1. Ir(111) surface with a 1/4 ML (2×2) oxygen overlayer in fcc hollow sites, surface Ir atom (bonded to 9 Ir, and to Si of the adsorbate; 1.2 Å below the adsorbate-free surface's top heavy atom) beside reacted SiHCl3 (split into Cl2Si (on Ir and O), H (on O) and Cl (on Ir)), surface coverage 0.98 nm⁻²: RPBE ΔSCF on r²SCAN+rVV10 geometries (remark: its lab check passed, but had no case like this; other products may be lower) E_B(Ir 4f7/2) (E_F = 0, calibrated to one experimental line) 60.60 eV, Ir 4f7/2 chemical shift referenced to the substrate's own Ir 4f7/2 line -0.21 eV